First-principles data

rev-vdW-DF2//r²SCAN+rVV10 gives SiMe3(NMe2) adsorbed on bare anatase TiO2(001) (coverage 0.78 per nm², intact) (remark: not checked against measurements; the clean slab may have lower forms; the real surface's reconstruction is left out) an E_ads (negative for stable adsorption) of -1.77 eV.